First-principles data

[ωB97M-V//r²SCAN+rVV10] bare a-Al2O3 slab, reaction Al* + 3 HCl(g) + 2 NH3(g) → Al vacancy holding 3 H + AlCl3(NH3)2(g) at a top Al atom (originally bonded to 3 O), 1.11 nm² cell (remark: not checked against measurements; one patch of a glass that a learned potential made): overall reaction energy per atom removed = -4.59 eV